Calculated properties

DFT (PBE) run on ScGaAlN3 (P3m1) finished: atomic volume = 12.3 Å^3/atom
MACE-MPA-0 (machine-learned potential) run on CSi2 (#156) finished: atomic volume = 12.6 Å^3/atom